DFT results

With ωB97M-V/SMD//B3LYP-D4 with no outer waters, we obtain for [Zn(NH3)3(OH)]⁺ in aqueous solution (tetrahedral, singlet) a zinc–ammonia Wiberg bond order of 0.17 and a Zn–OH Wiberg bond index of 0.23.